Calculated properties

Within DFT-PBEsol, rutile SnO2 (P42/mnm) is found to have a highest phonon at Γ with LO-TO splitting of 733 cm⁻¹.
cryolite-type YK3F6 (P21/c, monoclinic) was studied in r²SCAN+D4, where its highest phonon at Γ with LO-TO splitting equals 473 cm⁻¹.
Within BLYP, zinc-blende CuCl (F-43m, cubic) is found to have a highest phonon at Γ with LO-TO splitting of 159 cm⁻¹ and a LO phonon at Γ of 159 cm⁻¹. As measured, it has a zone-centre LO phonon of 212 cm⁻¹ (zinc blende, 190 K, Raman).
Within DFT-PBEsol, Td-WTe2 (remark: the same as without the splitting, since it is a metal in PBEsol) is found to have a highest phonon at Γ with LO-TO splitting of 237 cm⁻¹.
cubic BAs (F-43m, cubic) was studied in r²SCAN, harmonic, where its highest phonon at Γ with LO-TO splitting equals 699 cm⁻¹ and its TO phonon at Γ equals 697 cm⁻¹. As measured, it has a zone-centre LO phonon of 714 cm⁻¹ (zinc blende, Raman scattering) and a zone-centre TO phonon of 695 cm⁻¹ (zinc blende, Raman scattering).
TiN was studied in MS2 (remark: the same as without the splitting, since it is a metal in MS2), where its highest phonon at Γ with LO-TO splitting equals 546 cm⁻¹.
Within DFT (r2SCAN), GaNdO3 (Pnma, orthorhombic) is found to have a highest phonon at Γ with LO-TO splitting of 695 cm⁻¹.
Within B3LYP, cubic NiO is found to have a highest phonon at Γ with LO-TO splitting of 561 cm⁻¹ and a LO phonon at Γ of 561 cm⁻¹. In the lab, it shows a zone-centre LO phonon of 580 cm⁻¹ (298 K, green NiO, infrared).